Computed values

Os-Al compound OsAl (space group Pm3̄m), Ag dissolved, rich limits from the elemental reference phases or the onset of spontaneous vacancy formation, neglecting secondary compound phases; RPBE on r2SCAN geometries (remark: the same calculation in r2SCAN missed its lab check; this route is in doubt); activation energy for Os-vacancy-mediated diffusion at equilibrium under Os-rich conditions, referenced to the most stable site 3.89 eV; activation energy for Al-vacancy-mediated diffusion at equilibrium under Os-rich conditions, referenced to the most stable site 6.55 eV; activation energy for Os-vacancy-mediated diffusion at equilibrium under Al-rich conditions, referenced to the most stable site 3.16 eV; activation energy for Al-vacancy-mediated diffusion at equilibrium under Al-rich conditions, referenced to the most stable site 8.72 eV